Simulation summary

formula	symmetry	system	theory	density of states N(E) averaged over approximately EF ± 0.4 eV [states/eV per atom]
Ba8Pt3S	R-3m	-	mBEEF	0.715
Ti₄Ir₇Si₆	Im3̄m	Sc_Ti, 1 in every 8 substituted	vdW-DF3-opt1	0.488